First-principles data

* orthorhombic TlBr (thallium bromide) (space group No. 63): r2SCAN+rVV10 E_form -1.10 eV/atom; vs observed: TlBr (Pm-3m): formation enthalpy = -41.5 kcal/mol (298 K)
* rhombohedral KOsF6 (potassium hexafluoroosmate(V)) (space group No. 148): r2SCAN E_form -2.36 eV/atom
* Y3PSb2 (space group I4/mmm): WC (remark: doubtful: it includes the strain energy of another functional's geometry) E_form -1.34 eV/atom
* triclinic CoPt2Cu4 (space group No. 1): MACE-MPA-0 (machine-learned potential) E_form -0.04 eV/atom